| formula | space group | method | magnetic moment [μB/atom] |
|---|---|---|---|
| Bi2TeO6 | P321 | r2SCAN meta-GGA | 0.0 |